At the PBEsol ΔSCF on r2SCAN+rVV10 geometries level, a C atom (bonded to 3 H and Si; C-Si 1.86 Å; one of 2 alike) of intact adsorbed SiMe3(NMe2) on Ru(0001) with a quarter monolayer of atomic oxygen adsorbed at hcp hollows in a (2×2) arrangement (0.99 nm⁻² coverage) (remark: not checked against measurements; the hole is probably overscreened in this small cell) shows a C 1s core-level shift vs. C bound to 3 H and Si in gas-phase DMATMS after adding the work function of the adsorbate-free surface of -0.07 eV.

According to HSE06 on r2SCAN geometries, a Ga atom (bonded to 4 O; 3.40 Å from the defect) at interstitial H (charge +1; as a hydroxyl; nearest metals Ga at 2.4 Å, Ga at 2.5 Å, Ga at 2.8 Å, Ga at 2.8 Å and In at 3.2 Å) in amorphous phase of In-Ga-Zn-O with 2:3:1 cation stoichiometry (remark: such values missed their lab check; a learned potential made the glass) has a gallium-71 quadrupolar coupling C_Q of -28.5 MHz.

At the ωB97M-V//PBE0-D3(BJ) level, the gas-phase reaction GaMe2(NHtBu) → GaMe2(NH2) + Me2C=CH2 (remark: not checked against measurements) shows a ΔH‡_298K for a single step of 291.4 kJ/mol, a one-step Gibbs energy of the transition state relative to the reactants at 298 K and 1 bar of 289 kJ/mol, a one-step Gibbs energy of the transition state relative to the reactants at 500 K and 1 bar of 289 kJ/mol and a one-step Gibbs energy of the transition state relative to the reactants at 700 K and 1 bar of 288 kJ/mol.

At the ωB97M-V/SMD//B3LYP-D4 with no outer waters level, aqueous [TiO(C2H4NO2)(OH)2(H2O)]⁻ (distorted octahedral, singlet, ligand bound by 1 amine N and 1 carboxyl O; ligand, in any protonation state: glycinate) shows a HOMO energy level (E_HOMO) of -9.903 eV, a LUMO energy (may be a diffuse state) of 0.787 eV, an implicit solvation energy of -347.8 kJ/mol and a magnitude of the dipole moment with the center of mass as origin of 9.20 D.

At the HSE06 on r2SCAN geometries level, an O atom (bonded to 1 Ga and 2 Zn at 1.87 to 1.93 Å) in amorphous InGaZnO4 (cooled at 270 K/ps) (defect-free, quenched sample 8) (remark: such values missed their lab check; a learned potential made the glass) shows a ¹⁷O QCC (C_Q) of 4.34 MHz.

According to r2SCAN-D4//PBE0-D3(BJ), the gas-phase reaction SeH(OMe) → SeH + OMe (remark: not checked against measurements) has a bond dissociation energy at 298 K (as an enthalpy) of 194.2 kJ/mol.

At the r2SCAN+rVV10 level, tetrakis(dimethylamido)hafnium adsorbed on amorphous WO3 slab with a surface OH density of 4.1 per nm², modeling the native oxide on tungsten (1.46 nm² supercell) (remark: one patch of a glass that a learned potential made) shows an adsorption-induced change in cell dipole moment, positive with the positive end outward of 0.80 e Å, a zero-point energy (ZPE) contribution to the adsorption energy of 0.13 eV and a harmonic-limit adsorption entropy at 250 °C, 1 bar of -264 J/(mol K).

At the ωB97M-V//ωB97X-D3(BJ) level, the gas-phase dissociation AlH2F⁻ → AlHF⁻ + H (remark: not checked against measurements) shows a dissociation energy D_0 of 2.48 eV.

At the r2SCAN-D4/SMD//B3LYP-D4 level, the rupture by HF in an aqueous medium of the germanium-germanium bond in the GeH(SiH3)2-GeH3 cluster used to model SiGe (3 additional explicit water molecules, 1 M etchant, direct pathway without adduct formation) (remark: this method missed its lab check; the change with temperature is unreliable; ωB97M-V's barriers for Ge and SiGe are far above those from measured etch rates) shows a log₁₀(k_TST/s⁻¹) per bond (80 °C, [etchant] = 1 M) of -12.8.

At the RPBE//rev-vdW-DF2 level, Ni(NO)(a) → Ni(a) + NO(a) on the (111) face of nickel (remark: this method puts whole depositions too far uphill; a ligand is bound by another atom than usual) shows a reaction energy with each species adsorbed separately of -0.19 eV.

At the r2SCAN+rVV10 level, H adatom on amorphous SiO2 with 4.1 OH/nm² (adsorbate density 0.69 nm^-2) (remark: one small patch, and a learned potential made the glass; the surface is metastable, as it has a lower form) shows a min. nonbonded d(H···O), H in adsorbate, O in surface of 2.79 Å.

At the r2SCAN+rVV10 level, CF4 adsorbed on Si(100)-(2×1), with one OH and one H on each dimer, and every OH on the same side of the row (coverage 0.85 per nm², intact) shows a min. d(H···F), H-bond with surface O-H as the donor of 2.18 Å and a largest Δr(C–F) upon adsorption of 0.009 Å.

At the ωB97M-V//ωB97X-D3(BJ) level, Br⁺ formation from TaBr⁺ by Ta loss in the gas phase (remark: not checked against measurements; includes a large, rough spin-orbit shift; an atom's spin-orbit lowering may be too small) shows a dissociation energy D_0 of 7.68 eV.

At the r2SCAN level, copper interstitial in amorphous ZrSiO4 (net charge +1, mean of per-cell minimum-energy sites) (remark: this method missed its lab check; a learned potential made the glass) shows a distance from Cu to its nearest neighbor of 1.85 Å.

According to B2GP-PLYP-D3(BJ)//ωB97X-D3(BJ), non-resonant production of the fragment ion pair Sb⁺ + CF3⁻ by electron impact on gaseous Sb(CF3) (remark: not checked against measurements; an atom's spin-orbit lowering may be too small) has a reaction threshold energy from thermochemistry at 0 K of 8.94 eV.

At the optB88-vdW//rev-vdW-DF2 level, CH3CHCHC(a) → CH3CCHC(a) + H(a) on the Co(0001) facet (remark: not checked against measurements) shows a reaction energy with each species adsorbed separately of 0.00 eV.